DFT results

| Formula | System | Method | Remark | Absolute value of the vacuum-level discontinuity across the film [eV] |
|---|---|---|---|---|
| a free-standing (101) film of 5 cation layers cut from tetragonal (P42/nmc) Hf0.5Zr0.5O2 | indexed on a 3.6 × 3.6 × 5.2 Å cell, Hf and Zr in alternate planes, with 3 HCl taken up on each face per 45 Å² cell | LDA on r²SCAN+rVV10 geometries | not checked against measurements; it may have no barrier to the lower form; sensitive to the arrangement of H; only metastable | 0.20 |